First-principles data

With r2SCAN+rVV10, we obtain for the reaction Hf(MeCp)2Me(OMe) → Hf(MeCp)2(OMe)* + Me* (opening one of the surface's Si-O bonds; Hf(MeCp)2Me(OMe) = methoxo(methyl)bis(methylcyclopentadienyl)hafnium) on amorphous SiO$_{2}$ slab bearing 4.1 surface Si-CH$_{3}$ groups per nm² (A = 1.45 nm² per cell) (remark: one patch of a glass that a learned potential made; the slab may have a lower form) a Bader charge of the reacting Si atom at the transition state of 3.30 e, a Bader charge of the reacting O atom at the transition state of -1.68 e, a Bader charge of the reacting Hf atom at the transition state of 2.35 e and a Bader charge of the reacting C atom at the transition state of -0.59 e.